First-principles data

When sphalerite-structure Al0.67Sc0.33N:B (16.7 at.% of cations) (stress-free, one quasi-random Al24Sc16B8N48 cell) is calculated with LDA (remark: not checked against measurements), the lattice parameter a is 4.417 angstrom. We ran HSE06-D3(BJ)//r2SCAN+rVV10 on the reaction Br* + H* → HBr(g) (recombinative desorption) at the two atoms of one dimer (Si-Br and Ge-H) on otherwise H-covered Si(001) with a (2×1) reconstruction (2.36 nm² cell) (remark: not checked against measurements) and found that its reaction energy including product desorption is 2.78 eV. We ran PBEsol on rescaled r2SCAN geometries on a freestanding [100]-oriented nanowire, 0.95 nm in diameter, of IrSi (No. 62) (28 atoms per repeat, as Ir14Si14) and found that its DOS at EF is 0.630 states/(eV atom). When a titanium interstitial in β-Si3N4 (net spin 1 μB at charge -1 and 0 μB at charge -2) is calculated with HSE06 (remark: one charge is never the lowest (negative U)), the (2-/1-) defect level above the top of the valence band is 4.68 eV and the (2-/1-) defect level below the bottom of the conduction band is 1.09 eV. We ran rev-vdW-DF2//r2SCAN+rVV10 on (ethylcyclopentadienyl)(pyrrolyl)ruthenium adsorbed on native oxide of tungsten, modeled as amorphous WO3 with 4.1 OH per nm² (1.46 nm² cell) (remark: not checked against measurements; one patch of a glass that a learned potential made) and found that its molecular adsorption energy, E(surface + molecule) − E(surface) − E(molecule) is -1.33 eV. We ran PBEsol on rescaled r2SCAN geometries (VASP) on Si-site Ga at the (111) ESF in Si (No. 227) (charge -1) (remark: not checked against measurements) and found that its segregation energy at the site closest to the fault plane (negative = bound) is -0.008 eV and its segregation energy at the lowest-energy site near the fault (negative = bound) is -0.025 eV. When a surface Al atom (bonded to 3 O, and to Cl of the adsorbate; 0.4 Å above the adsorbate-free surface's top heavy atom; one of 3 alike) beside intact adsorbed AlCl3 on bare, unpassivated (0001) surface of the α polymorph of Al2O3 (coverage 0.73 per nm²) is calculated with PBEsol ΔSCF on r2SCAN+rVV10 geometries (remark: its lab check passed, but had no case like this), the EB(Al 2p3/2) − EB(substrate Al 2p3/2) is 0.50 eV. We ran LAK on r2SCAN geometries on Ge:N (Fd-3m, [N] = 3.4×10²⁰ cm⁻³, 0.781% of Ge sites) (periodic array of neutral dopants, at the undoped r2SCAN lattice, no spin-orbit coupling, conduction band edge taken at L) (remark: not checked against measurements) and found that its calculated VBM-referenced mean energy of the in-gap impurity band (IB) is 0.35 eV, its calculated in-gap impurity band minimum (energy above the VBM) is 0.00 eV, its calculated highest energy of the in-gap dopant band relative to the VB edge is 0.51 eV, its occupancy of the in-gap impurity band is 50 %, its degree of localisation on N of the impurity band in the gap is 11 % and its contribution from the neighbours of N to the impurity band in the band gap is 29 %. We ran harmonic transition-state theory on RPBE//rev-vdW-DF2 on the dissociation of adsorbed SiI2CH3 into adsorbed CH3 and SiI2 on the Si-terminated (112) surface of tetragonal WSi2 (remark: a pose with a barely broken bond is lower; only an estimate, as no saddle converged) and found that its lg(k_rev/s⁻¹) at 300 °C, site-normalised, unit coverages is -0.2. When a surface O atom (bonded to 3 Hf; 3.9 Å below the adsorbate-free surface's top heavy atom) beside reacted Si(nPr)Cl3 (split into C3H7Cl2Si (on O) and Cl (on Hf)) on amorphous HfO2 with 6.7 OH per nm² (coverage 0.84 per nm²) is calculated with r2SCAN+rVV10 (remark: one small patch, and a learned potential made the glass; other products may be lower), the min. O-Hf bond distance is 2.00 angstrom and the largest bond length d(O–Hf) is 2.15 angstrom. We ran rev-vdW-DF2 on C in place of one Si atom in the top plane of the Si/Ti-terminated C54-TiSi2(131) surface (axes a < b < c, C relaxes off the site) and found that its height of the carbon atom over the uppermost atoms of the pristine surface is -0.51 angstrom, its distance of C from the ideal lattice position is 0.88 angstrom, its nearest-neighbor C–Si distance is 2.06 angstrom, its nearest-neighbor C–Ti distance is 2.09 angstrom, its C Bader charge is -1.77 e and its maximum host-atom displacement is 0.29 angstrom. We ran RPBE on r2SCAN geometries on an extra Pd atom in amorphous Ti42C17N41 (relaxed from the largest voids, mean over sites) (remark: the same calculation in r2SCAN missed its lab check; a learned potential made the glass; other atoms move most in some hops; some hops end in hardly any well; single hops understate the barrier to diffusion) and found that its lowest single-hop migration barrier is 0.91 eV and its solution energy at the saddle point of the lowest-barrier hop, relative to bulk Pd is 1.50 eV. We ran B3LYP-D4/C-PCM with no outer waters on [GaF3(H2O)3] in aqueous solution (octahedral, singlet) and found that its length of the Ga–F bond is 1.855 angstrom, its shortest Ga–Ow bond distance is 2.079 angstrom and its longest Ga–O(aqua) distance is 2.132 angstrom. When a platinum-for-silicon substitution in 3C-SiC (charge +2, no free-carrier scattering, 1e20 defects/cm³) is calculated with HSE06 (partly with r2SCAN force constants) + T-matrix and Boltzmann transport (remark: the same calculation in r2SCAN missed its lab check on dopants that give free carriers; the defect's scattering is probably a little low; from a small supercell, whose images affect the defect strongly), the average rate of phonon scattering by defects at 2 THz is 5.3 ns⁻¹, the average rate of phonon scattering by defects at 3 THz is 240 ns⁻¹, the average rate of phonon scattering by defects at 4 THz is 330 ns⁻¹, the average rate of phonon scattering by defects at 6 THz is 58 ns⁻¹, the average rate of phonon scattering by defects at 8 THz is 73 ns⁻¹ and the average rate of phonon scattering by defects at 12 THz is 90 ns⁻¹. When an O vacancy with added H and F near the interface of amorphous Al2O3 on amorphous InGaZnO4 (1.2 Å into the amorphous Al2O3 from interface 1) is calculated with HSE06 (remark: one site in one model), the total spin magnetization in charge state +2 is 0.00 μB. When AlMe2Cl adsorbed on Ir(111), with a quarter layer of O in fcc hollows (2×2) (coverage 0.98 per nm², reacted: split into AlCH3Cl (on Ir and O) and CH3 (on O), 1 Al-C bond opened) is calculated with rev-vdW-DF2 (remark: not checked against measurements; counts from the monomer, though the vapour can be largely dimers; other products may be lower), the energy change on reactive adsorption of the gas-phase molecule (negative if exothermic) is -3.04 eV. When CO on N/Ti-terminated TiN(100) is calculated with rev-vdW-DF2 (remark: this method missed its lab check on binding energies), the adsorption free energy in the harmonic approximation at 200 °C and 10 Pa is 0.26 eV, the adsorption free energy in the harmonic approximation at 300 °C and 10 Pa is 0.48 eV and the adsorption free energy in the harmonic approximation at 400 °C and 10 Pa is 0.69 eV. We ran r2SCAN+rVV10 on SiH2Cl2 on Ru(0001) with every fcc hollow filled by H (coverage 0.99 per nm², intact) and found that its shortest adsorbate-surface Cl(ads)···Ru(surf) contact (non-bonded) is 3.90 angstrom, its maximum change in Si–Cl bond length upon adsorption is 0.003 angstrom and its maximum change in Si–H bond length upon adsorption is 0.002 angstrom. When a C atom (bonded to 3 H and C; 2.3 Å above the adsorbate-free surface's top heavy atom) of intact adsorbed GaEt3 on (101) face of alpha-cristobalite SiO2 carrying 4.9 hydroxyls per square nanometre as single silanols (coverage 0.61 per nm²) is calculated with r2SCAN ΔSCF on r2SCAN+rVV10 geometries (remark: its lab check passed, but had no case like this), the binding energy Eb of the carbon 1s level with respect to the vacuum level of the surface without adsorbates (calibrated to one measured line) is 290.00 eV. When a palladium interstitial in anatase TiO2 (No. 141) is calculated with r2SCAN, the nearest-neighbor Pd-O distance (charge state +4) is 1.96 angstrom, the nearest-neighbor Pd-O distance (charge state +1) is 2.12 angstrom and the nearest-neighbor Pd-O distance (charge state 0) is 2.08 angstrom. When *Ta(NH3)Cl4 → *Ta(HCl)(NH2)Cl3 on ε-TaN(10-11) (N-terminated) is calculated with RPBE//rev-vdW-DF2 (remark: only an estimate, as no saddle converged; further bonds break past the saddle), the ETS − EIS, with the adsorbed reactant as initial state is 1.74 eV. We ran scalar-relativistic LDA on a free pair of neutral krypton and thallium atoms (lowest electronic state found, classical scattering by the repulsive part of the potential, by centre-of-mass energy) (remark: not checked against measurements) and found that its cross section for momentum transfer at an energy of 100 eV is 5.42 Å², its cross section for momentum transfer at an energy of 300 eV is 3.44 Å², its cross section for momentum transfer at an energy of 1000 eV is 1.96 Å² and its cross section for momentum transfer at an energy of 3000 eV is 1.07 Å². We ran r2SCAN+rVV10 on perovskite BaTiO3 with 2 Hf for Ti in 8 formula units (one quasi-random cell, stress-free, space group Cm, pseudocubic axes a ≤ b ≤ c) (remark: not checked against measurements; includes local shifts around the defects) and found that its average Ti polar off-centering along a is 0.075 angstrom, its mean polar displacement Δ_Ti along b is 0.075 angstrom and its mean polar off-centring of titanium along the c axis is 0.168 angstrom. When an O atom (bonded to 1 In, 1 Ga and 1 Zn; 2.65 Å from the defect) at interstitial H (charge -1; as H on metal; nearest metals Ga at 1.8 Å, In at 2.0 Å, Zn at 2.3 Å, Ga at 2.9 Å and In at 3.2 Å) in InGaZnO4 in the amorphous phase is calculated with r2SCAN (remark: not checked against measurements; a learned potential made the glass; usually not the lowest form at this charge; includes a lasting rearrangement of the glass; without the cell's charged background, about 0.2 eV higher per unit of positive charge; with the core hole its sign may differ), the initial-state O 1s core-level binding energy shift relative to the O average in the defect-free film is -0.08 eV and the O 1s BE shift (initial state only, same atom, defective minus pristine) is 0.06 eV.